KMn2(PO4)3 (R-3c), double counting: following, kelvin: 600, wavelength: 633 by r2SCAN+DMFT at 600 K with no U on the anions => paramagnetic gap from the DMFT optics calculation 2.3 eV, R(633 nm) from DMFT 12 %, optical absorption coefficient α at λ = 633 nm (DMFT) 0.0 per μm, photon energy at α = 5 × 10⁴ cm⁻¹ for an insulator in DMFT 2.5 eV, fraction of incident solar energy absorbed by the 200 nm insulating layer in DMFT 18 %
AlVO3 (R-3), double counting: following, kelvin: 1000, wavelength: 633 by r2SCAN+DMFT at 1000 K with no U on the anions => paramagnetic gap from the DMFT optics calculation 0.0 eV, R(633 nm) from DMFT 9 %, optical absorption coefficient α at λ = 633 nm (DMFT) 5.1 per μm, conductivity spectral weight from 0 to 0.5 eV in DMFT, normalised to its band-theory value 32 %, α_sol (flat metal surface, DMFT) 86 %, DMFT luminous transmittance of a 10 nm thick metallic film 91 %